Within BEEF-vdW, the (100) surface plane of Ti-Cu-Al compound Ti₂Cu₃Al in Cmmm, No. 65 (film 4.1 angstroms in thickness) is found to have a work function of 4.48 eV.